Calculated properties

According to r²SCAN, AgIn2 (Fm-3m) has a D$_{calc}$ of 7.733 g/cm3, a mean distance to the closest neighbouring atom of 2.866 Å, an a of 6.618 Å and an average distance from the Ag site to its 8 nearest neighbors of 2.866 Å.
At the PBEsol level, ScGa$_{3}$Al$_{2}$As$_{6}$ (#156) shows a volume per atom of 23.5 A^3/atom.
According to PET-OMAD-S (machine-learned potential), YMo$_{4}$N$_{5}$ (#123) (remark: without LO-TO splitting) has a highest Γ-point phonon frequency of 773 1/cm.
At the RPBE level, Mg2GeSiO6 (R3) shows a computed direct band gap of 4.664 eV.
At the PBEsol level, an ultrathin sheet of Bi$_{2}$InSbS$_{6}$ shows a hole effective mass (harmonic mean over directions) of 0.965 m0.
At the PET-OMat-S (machine-learned potential) level, Ta$_{3}$Si$_{5}$ (#47) shows a frequency of the lowest Γ-point optical mode (negative values denote imaginary frequencies) of -86.96 1/cm.
At the PBE level, CuScF$_{4}$ (#166) shows a formation energy per atom of -2.77 eV per atom.
According to WC, L12 triiron aluminide (in the ferromagnetic phase) has a DOS within ~0.4 eV of E$_{F}$ of 0.745 states/eV per atom, a DOS spin polarization near E$_{F}$ of -18.67 % and a largest atomic spin magnetic moment of 2.285 μB. Experimentally, Fe3Al (phase not stated) has an ordered moment of 1.46 μB (for Fe, Fe_A site, simple-cubic sublattice, neutron diffraction).
According to GW (G₀W₀@PBE), GeSi2 (P-3m1) (-2% biaxial strain in the (0001) plane) has a computed direct band gap of 2.052 eV.
At the PBE level, Ni$_{6}$Li$_{6}$Zn$_{2}$SnGe (#42) shows a DOS within ~0.4 eV of E$_{F}$ of 0.611 states/eV per atom.
At the PBE+D3 level, In$_{5}$AlP$_{6}$ (#8) (under uniaxial strain of -2% in the [001] direction) shows an electron effective mass of 0.09 m0.
At the PET-OMAD-S (machine-learned potential) level, GeSi$_{5}$N$_{8}$ (#6) (under uniaxial strain of -1% in the [010] direction) shows a ΔE vs. the undeformed cell of 1.498 meV per atom and a longitudinal stress in uniaxial tension (+) or compression (−) of -4.453 GPa.